First-principles data

PET-MAD-S 1.6 (machine-learned potential) predicts that the hafnium molybdenum niobium nitride HfMoNb₂N₄ (No. 25) has a lowest optical phonon at the zone centre (negative if imaginary) of 147.1 cm⁻¹.

PET-MAD-S 1.6 (machine-learned potential) predicts that the zirconium tin nitride ZrSn₂N₄ (No. 6) has a lowest optical phonon at the zone centre (negative if imaginary) of 33.74 cm⁻¹.

PBE gives cubic LaAlO₃ (lattice parameters set to YAlO₃ values) a lowest optical phonon at the zone centre (negative if imaginary) of 191.5 cm⁻¹.

EAM (force field) gives intermetallic TiMo (No. 65) (+3.38% [100]/[010] shear strain) (remark: doubtful: it relaxed to a cell whose proportions differ from the given one's by over 8%) a lowest optical phonon at the zone centre (negative if imaginary) of 114.7 cm⁻¹.